compound & case & theory & N–H bond distance in the adsorbate [Å] \\
\hline
CHNH on the Al/Ni-terminated (110) surface of NiAl at an initial Al(CH$_3$) coverage of 5.3 nm⁻² & 0.94 nm² cell & rev-vdW-DF2 & 1.03 \\